[r²SCAN+rVV10] GaEt3 adsorbed on bare Ti(0001), undissociated, 0.84 molecules/nm² (remark: the slab's magnetism is unchecked; the slab's magnetism is probably much exaggerated; at best metastable, as a reacted form is lower in r2SCAN+rVV10): d_min(Ga_ads-Ti_surf) = 2.67 angstrom, d_min(C_ads-Ti_surf) = 2.09 angstrom, d_min(H_ads-Ti_surf) = 1.97 angstrom, largest Ga-C bond length change upon adsorption = 0.268 angstrom, largest C-H bond length change upon adsorption = 0.055 angstrom, largest C-C bond length change upon adsorption = -0.020 angstrom
[rev-vdW-DF2] GaMe3 adsorbed on bare TiN(111), ending in Ti, undissociated, 1.08 molecules/nm² (remark: at best metastable, as a reacted form is lower in r2SCAN+rVV10): d_min(Ga_ads-Ti_surf) = 2.68 angstrom